[DFT-PBEsol] YO [R-3m], neutral Y vacancy (14-fold site), 28-atom cell, Y-rich: ΔEf = 2.9 eV
[DFT-r2SCAN] Ti2NbCo2Al3 [Pmm2], neutral N interstitial, 32-atom cell (remark: doubtful): DOS within ~0.4 eV of EF = 0.616 states/eV per atom, spin polarization near the Fermi level = 19.66 %, cell spin magnetic moment = 6.526 μ_B, largest on-site spin moment = 1.288 μ_B
[DFT-r2SCAN] InGa3AlSb5 [Cm], (010) surface, 4.4 Å film: electron affinity = 3.8 eV
[r²SCAN+rVV10] rhombohedral CoO8Cl2 [R-3], 2D form, 2 layers (remark: doubtful): electron effective mass m* = 8.45 m₀
[DFT-HSE06] rhombohedral ordered GaP0.125As0.875 [R3], substitutional Ge impurity at the As site (site 1 of 3), 1 in 14: theoretical HOMO-LUMO gap = 0.000 eV
[DFT-PBEsol] (10-10)-oriented hexagonal HfZr2 surface [P6/mmm], 8.6 Å film: E_vac − EF = 3.4 eV
[TM] 4Hb-tantalum(IV) selenide [P6_3/mmc], substitutional Ga impurity at the Ta site (site 2 of 2), 1 in 12 (remark: doubtful: it includes the strain energy of another functional's geometry): substitution energy E_sub = 3.1 eV
[r²SCAN+D3(BJ)] Ga4Te2SeS, sheet: electron affinity = 3.9 eV
[DFT-PBEsol] (11-20)-oriented rhombohedral BaReF6 surface [R-3m], 7.5 Å film: electron affinity = 4.0 eV
[DFT-HSE06] orthorhombic BaZnGa [Pnma], neutral Ga vacancy, 24-atom cell, from the pure elements (remark: doubtful: it includes the strain energy of another functional's geometry): ΔEf = 0.8 eV
[DFT-HSE06] monoclinic Cu2Ge3O8 [C2/m] (remark: not the ground state): theoretical energy gap = 3.5 eV
[AM05] cubic Ti6ZnBi [Pm-3]: DOS within ~0.4 eV of EF = 1.426 states/eV per atom